| formula | space group | case | theory | remark | result |
|---|---|---|---|---|---|
| bare amorphous InGaZnO4 | - | surface Ga atom (bonded to 4 O, and to Cl of the adsorbate; 2.1 Å below the adsorbate-free surface's top heavy atom) beside intact adsorbed ZrCl4, coverage 0.86 per nm² | PBEsol ΔSCF on r²SCAN+rVV10 geometries | its lab check passed, but had no case like this; one small patch, and a learned potential made the glass | Ga 2p3/2 binding energy shift relative to the substrate peak 0.53 eV |
| monoclinic HfO2 | - | Ti substituting for Hf (Ti_Hf) | r²SCAN with HSE06 band edges | a further charge may be stable; this method missed its lab check | q_max (stable charge states) 0.00 e; q_min (lowest stable charge state) -2 e |
| P⁺ + S + 2e⁻ channel of gas-phase PS electron ionization | - | - | B2GP-PLYP-D3(BJ)//ωB97X-D3(BJ) | not checked against measurements | thermochemical threshold at 0 K 14.73 eV |
| polar o-ZrO2 with 6.25% of the cations replaced by Er and 1.56% of the O sites left vacant as compensation | - | (111) thin film under +2% epitaxial strain, equal biaxial, one Zr30Er2O63 SQS supercell, single-domain, Cartesian 1 along the longest lattice vector of the polar cell, 3 along +P with fluorite as the zero of polarization | DFT-LDA | not checked against measurements | C44 74 GPa; C55 60 GPa; C66 94 GPa |
| TiN(111) capped with a complete F layer in place of the next N layer | - | reaction F* + H2 → H* + HF, cell footprint 0.93 nm², gas pressure set to 10 Pa | transition-state theory on optB88-vdW//r²SCAN+rVV10 | r2SCAN+rVV10 missed its lab check on barriers | Arrhenius activation energy at 250 °C, relative to the adsorbed state 1.92 eV; log k (base 10, k in s⁻¹) for the surface reaction from the adsorbed state at 250 °C -9.6; log10(k_rev/s⁻¹) at 250 °C 12.8; log10 of the reactive sticking coefficient at 250 °C -21.2 |
| gas-phase dissociative ionization e⁻ + ZnCp2 → ZnCp⁺ + Cp + 2 e⁻ | - | - | r²SCAN-D4//ωB97X-D3(BJ) | not checked against measurements | thermochemical threshold at 0 K 10.12 eV |
| W-substituted orthorhombic Pca2_1 Hf0.5Zr0.5O2 (W on 6.25% of cation sites) compensated by vacancies on 3.12% of cation sites | - | cell and ions relaxed to zero stress, single Zr15Hf14W2O64 SQS cell, single-domain state, 1 along the long axis, 3 along P measured from the fluorite phase | HSE06 hybrid DFT | not checked against measurements | C11 264 GPa; C22 348 GPa; C33 346 GPa; C23 104 GPa; C13 64 GPa; C12 91 GPa |
| reaction HfCl3(NH3)(g) + e⁻ → HfCl2(NH3)(g) + Cl⁻(g) | - | - | B2GP-PLYP-D3(BJ)//ωB97X-D3(BJ) | not checked against measurements | thermochemical threshold at 0 K 1.89 eV |
| amorphous Ga2O3 | - | Ga atom (bonded to 5 O; 3.20 Å from the defect) at an O vacancy holding two H (charge 0; as two H on metals; the missing O was bonded to 3 Ga; nearest metals Ga at 1.7 Å, Ga at 1.9 Å, Ga at 2.1 Å, Ga at 2.9 Å and Ga at 3.2 Å) | LAK on r²SCAN geometries | such values missed their lab check; a learned potential made the glass; the sign means little, as η is near 1 | ⁷¹Ga QCC (C_Q) -8.5 MHz |
| AlN | P63mc | I2 stacking fault on (0001), normal strain of +3% across the plane (positive = tensile), σ_⊥ held at the resulting value and its work included | LDA on r²SCAN geometries | not checked against measurements | fault energy per unit area 136 mJ/m² |
| CH3CH2CHC(a) → CH3CHCHC(a) + H(a) on the Si-terminated (111) face of CoSi2 | - | - | rev-vdW-DF2 | this method missed its lab check | forward activation barrier from the adsorbed reactant 0.98 eV |
| the gas-phase reaction HfCl4(PMe3) → HfCl4 + PMe3 | - | - | a collision-limit estimate on ωB97M(2)//PBE0-D3(BJ) | not checked against measurements | common logarithm of an upper bound on the high-pressure-limit rate constant in s⁻¹ at 200 °C 7.0; common logarithm of an upper bound on the high-pressure-limit rate constant in s⁻¹ at 300 °C 8.9; common logarithm of an upper bound on the high-pressure-limit rate constant in s⁻¹ at 400 °C 10.3 |
| AlSb | F-43m | C substituting for Sb (C_Sb), at the chemical-potential limit giving the lowest formation energy, Δμ(C) = 0 eV, Δμ(Sb) = -0.09 eV (elemental references) | r²SCAN+rVV10 with HSE06 band edges | not checked against measurements | formation energy at the VBM for charge state -1 2.45 eV; defect formation energy with E_F halfway between the VBM and CBM 1.57 eV |
| fourth transition state in the aqueous cleavage of the Si-N bond of Si(NH2)3-N(CH3)SiH3 (a cluster model of SiCN) by HF with H3O⁺ | - | 3 further explicit waters, etchant at 1 mol/L, its parts already together, associative path; at this point: H transfer | B3LYP-D4/C-PCM | - | d(Si–N) for the bond to the leaving group 1.901 Å; absolute value of the imaginary frequency 712 cm-1 |
| the gas-phase reaction MoOCl3 → MoCl3 + O | - | - | ωB97M(2)//PBE0-D3(BJ) | not checked against measurements | ΔH_rxn at 298 K 612.1 kJ/mol |
| abstraction Al(C2H5)3(g) + OH(g) → Al(C2H4)(C2H5)2(g) + H2O(g) | - | - | ωB97X-D3(BJ) | - | entropy of the doublet transition state relative to the separated reactants at 298 K and 1 bar -155.3 J/(mol K); ΔZPVE from the separated reactants to the doublet TS -0.6 kJ/mol |
| reaction GeO(OH)2(g) + e⁻ → Ge(OH)2(g) + O⁻(g) | - | - | ωB97M-V//ωB97X-D3(BJ) | not checked against measurements | thermochemical threshold at 0 K 1.86 eV |
| SiO2 on biaxially strained Si0.75Ge0.25(110) (in-plane lattice constant of Si) | - | Si dangling bond (backed by three Si, a centre of the Pb family) near the interface, 0.9 Å into the Si0.75Ge0.25 from interface 1, total charge 0, reaction: Si• + H2 → Si-H + H | r²SCAN+rVV10 | one path at one site in one model; the released atom ends up bonded, not free; the reactants have a lower arrangement; the same calculation in HSE06 missed its lab check | forward barrier height 0.82 eV |
| amorphous In-Ga-Zn-O (In:Ga:Zn = 1:4:1) | - | Ga atom (bonded to 4 O; to 5 O without the defect; 3.41 Å from the defect) at an O vacancy holding one H (charge +1; as H on metal; the missing O was bonded to 1 In and 2 Ga; nearest metals Ga at 1.7 Å, Ga at 1.9 Å, In at 2.2 Å, Ga at 3.4 Å and In at 3.4 Å) | LAK on r²SCAN geometries | such values missed their lab check; a learned potential made the glass | ⁷¹Ga QCC (C_Q) 15.5 MHz |
| one additional O atom incorporated in an amorphous Ta36Si14N50 matrix | - | in one cell, at the most stable site, with nearby atoms Si 1.73, Ta 2.00, Ta 2.64 Å away | r2SCAN meta-GGA | a learned potential made the glass | lowest of the three O vibrational frequencies with host atoms fixed 278 cm-1; frozen-host O vibrational frequency ν_2 (second of three in ascending order) 499 cm-1; wavenumber of the highest of three localised oxygen modes in a rigid host 532 cm-1 |
| dimerized Si(100) (2×1) with a monolayer of H, one on each dimer atom | - | O atom (in CH3O2; bonded to C, and to Si of the surface) of reacted HCOOH (turned into CH3O2 (with H from the slab, on Si)), adsorbate coverage of 0.85 per nm² | HSE06 ΔSCF on r²SCAN+rVV10 geometries | other products may be lower | E_B(O 1s) (adsorbate-free surface E_vac = 0, calibrated to one experimental line) 536.43 eV |
| extra Ir atom in amorphous fluorosilicate glass (SiOF) with 7% F | - | charge state 0, averaged over cells | DD-PBE0 on r²SCAN geometries | not checked against measurements; the glass is a bond-switching model | E_m (10 Å, from lowest-energy site) 2.10 eV |
| gas-phase dissociative electron attachment e⁻ + GaMe2(NSi2H6) → GaMe(NSi2H6) + CH3⁻ | - | - | B2GP-PLYP-D3(BJ)//ωB97X-D3(BJ) | not checked against measurements | thermochemical threshold at 0 K 3.25 eV |
| gas-phase ion-pair formation e⁻ + AsMe2(iPr) → AsMe2⁻ + iPr⁺ + e⁻ | - | - | B2GP-PLYP-D3(BJ)//ωB97X-D3(BJ) | not checked against measurements | thermochemical threshold at 0 K 9.24 eV |
| surface reaction Rh(CH2CHCHCH2)* + O* ⟶ Rh(CH2CHCCH2)* + OH* on the Rh(211) slab | - | - | r²SCAN+rVV10//rev-vdW-DF2 | this method puts whole depositions too far uphill; the slab's lower magnetic state isn't used | ΔE of reaction with adsorbates at infinite separation -0.05 eV |
| amorphous Al2O3 film surface with an areal OH density of 7.2/nm² | - | reaction MoCl5 → MoCl4* + Cl* at a full inhibitor layer of HCOOH (bound by HCOOH + OH* → CHO2* + H2O; 4.5 per nm²), less one molecule per cell,, cell footprint 1.11 nm², gas pressure set to 10 Pa | transition-state theory on optB88-vdW//r²SCAN+rVV10 | not checked against measurements; from a constrained structure, not a true saddle; one patch of a glass that a learned potential made; the product can fall back, so it assumes a further step that takes 1 s; the slab has a lower form; with estimated vibrations | log₁₀ of the net reaction rate per surface site (s⁻¹) at 250 °C, side reactions ignored -19.2; log₁₀ of the net reaction rate per surface site (s⁻¹) at 400 °C, side reactions ignored -16.6; log₁₀ of the net reaction rate per surface site (s⁻¹) at 550 °C, side reactions ignored -16.1 |
| gas-phase reaction SiH3OH → SiHOH + H2 | - | - | optB88-vdW//PBE0-D3(BJ) | not checked against measurements | ΔH_rxn at 298 K 168.7 kJ/mol |
| single Al atom on free-standing pristine h-BN monolayer | - | - | rev-vdW-DF2 on r²SCAN+rVV10 geometries | not checked against measurements | energy barrier for passing through the monolayer from the landing site 5.66 eV |
| amorphous In-Ga-Zn-O (In:Ga:Zn = 4:1:1) | - | O atom (neighbours In at 2.11 Å (which has 6 O), In at 2.23 Å (5 O), In at 2.26 Å (6 O), In at 2.48 Å (6 O); 2.39 Å from the defect) at interstitial H (charge 0; as H on metal; nearest metals In at 2.2 Å, In at 2.6 Å, Ga at 2.6 Å, In at 2.7 Å and In at 3.0 Å) | HSE06 on r²SCAN geometries | a learned potential made the glass; the structure isn't a minimum in HSE06; this form is never the stable one in HSE06 | s contribution to the local spin moment in the PAW sphere 0.004 electrons; p spin population ρ_p inside the atom's PAW sphere 0.128 electrons |
| Cr(CO)6 adsorbed on hydroxylated m-ZrO2(-111), 4.5 bridging OH nm⁻² | - | intact molecule, surface coverage 0.75 nm^-2 | ωB97M-V//r²SCAN+rVV10 | not checked against measurements | E_ads (negative for stable adsorption) -0.76 eV |
| Ta(CH3)(a) → Ta(CH2)(a) + H(a) on the Al-terminated (110) face of Al3Ta | - | - | harmonic transition-state theory on rev-vdW-DF2 | this method missed its lab check on barriers; the barrier may be too low, as DFT didn't follow the whole path | decadic logarithm of the forward rate coefficient in s⁻¹ at 200 °C 6.3; decadic logarithm of the forward rate coefficient in s⁻¹ at 300 °C 7.4; decadic logarithm of the forward rate coefficient in s⁻¹ at 400 °C 8.1; log10 of the site-normalized backward rate constant in s⁻¹ at unit coverages, 300 °C 10.0 |
| amorphous In-Ga-Zn-O (In:Ga:Zn = 1:3:6) | - | O atom (bonded to 1 Ga and 2 Zn at 1.88 to 1.96 Å), defect-free quenched configuration #3 | r2SCAN meta-GGA | such values missed their lab check; a learned potential made the glass | C_Q(¹⁷O) 2.28 MHz; EFG tensor asymmetry 0.86 |